| Crystal | Symmetry | Functional | Computed smallest valence-to-conduction band separation at the same k-point [eV] | Computed band gap with SOC [eV] |
|---|---|---|---|---|
| VHfCa2O6 | C2/m, #12 | HSE06 | 2.63 | 2.62 |
| CrBaIO6 | P312, #149 | HSE06 | 3.67 | 3.55 |
| C48H26S2 | C2, #5 | HSE06 | 2.71 | 2.70 |
| AgRbSbCl6 | P312, #149 | HSE06 | 0.99 | 0.95 |